Calculated properties

Formula & Space group & System & Method & Remark & Result & expt. \\
\hline
nickel cobalt sulfide NiCo$_{2}$S$_{4}$ & I4$_{1}$/amd & Sb$_{Ni}$, 1-in-4 replacement & LDA & - & density of states within about 0.4 eV of the Fermi energy 0.479 states/eV per atom & - \\
Cu3Au-type PtNi$_{3}$ & - & neutral V$_{Ni}$, periodic cell with 32 atoms & PBE & - & density of states within about 0.4 eV of the Fermi energy 1.522 states/eV per atom; spin polarization near the Fermi level -54.06 %; M$_{tot}$ per cell 18.89 Bohr magnetons; largest on-site spin moment 0.862 Bohr magnetons & - \\
InGaBAs3 & P3m1 & Se substituting for As (next to 3 B and 1 Ga), 1 in 12 & PBEsol & doubtful & density of states within about 0.4 eV of the Fermi energy 0.160 states/eV per atom & - \\
Mo3 S4 Te4 Ti1 & P3m1 & - & PBE+D3(BJ) & - & density of states within about 0.4 eV of the Fermi energy 0.376 states/eV per atom & - \\
Au-Tl compound AuTl$_{2}$ & I4/mcm & - & PW91 & - & density of states within about 0.4 eV of the Fermi energy 0.431 states/eV per atom & - \\
zirconium vanadium carbide Zr$_{3}$VC$_{4}$ & Pm$\bar{3}$m & - & TPSS & - & density of states within about 0.4 eV of the Fermi energy 0.380 states/eV per atom & - \\
tungsten carbide W$_{2}$C & Pbcn & neutral W$_{i}$, periodic cell with 24 atoms & WC & - & density of states within about 0.4 eV of the Fermi energy 0.448 states/eV per atom & - \\
C1 Mo2 N1 Ti2 & I$\bar{4}$m2 & neutral V$_{Ti}$, periodic cell with 30 atoms & r²SCAN & - & density of states within about 0.4 eV of the Fermi energy 0.584 states/eV per atom & - \\
bcc Na & - & - & PBE & - & density of states within about 0.4 eV of the Fermi energy 0.463 states/eV per atom; polycrystalline shear modulus in the Voigt-Reuss-Hill approximation 3.01 GPa; E$_{VRH}$ 8.07 GPa; elastic stiffness constant C$_{11}$ 9.59 GPa; elastic stiffness constant C$_{12}$ 7.92 GPa; elastic stiffness constant C$_{44}$ 6.54 GPa & shear modulus 2.53 GPa, Young's modulus 6.8 GPa (bcc, 298 K), C11 7.38 GPa (single crystal, 299 K, adiabatic), C12 6.45 GPa (bcc, single crystal, 298 K), C44 4.19 GPa (cubic, single crystal, 299 K) \\
lanthanum iridium germanide LaIrGe$_{3}$ & I4mm & - & PBE & - & density of states within about 0.4 eV of the Fermi energy 0.330 states/eV per atom & - \\
lacunar spinel GaNb$_{4}$Se$_{8}$ & - & - & WC & - & density of states within about 0.4 eV of the Fermi energy 0.491 states/eV per atom & - \\
orthorhombic OsB$_{2}$ & - & Mn$_{Os}$, 1-in-8 replacement & PBE & - & density of states within about 0.4 eV of the Fermi energy 0.232 states/eV per atom & - \\
Co3Al8 & C2/m & neutral Co vacancy (next to 11 Al and 1 Co), 33-atom cell & r²SCAN & - & density of states within about 0.4 eV of the Fermi energy 0.388 states/eV per atom & - \\
Ge1 Sb2 Te4 & R$\bar{3}$m & Li$_{Ge}$, 1-in-4 replacement & rev-vdW-DF2 & - & density of states within about 0.4 eV of the Fermi energy 0.436 states/eV per atom & - \\
Au & - & - & LAK & - & density of states within about 0.4 eV of the Fermi energy 0.289 states/eV per atom & - \\
As2 C2 Te1 & P$\bar{3}$m1 & neutral V$_{C}$, periodic cell with 35 atoms & PBE+D3(BJ) & - & density of states within about 0.4 eV of the Fermi energy 0.229 states/eV per atom & - \\